HISS run on Rh2Cu7 in Fmmm finished: density of electronic states g(E) within roughly 0.2 eV on either side of the Fermi level = 0.378 states/eV per atom
DFT (LDA) run on NbRuCo4 in F-43m, cubic finished: density of electronic states g(E) within roughly 0.2 eV on either side of the Fermi level = 1.685 states/eV per atom, electron spin polarization in an energy window around E_F = -35.67 %, maximum site-projected spin moment = 0.675 μB